Computed values

When Be4SO3 (Imma) is calculated with PBEsol (remark: doubtful: the cell and its end members may not have kept one structure), the energy of mixing from BeO and BeS in the P42/mnm structure is 204.9 meV/atom.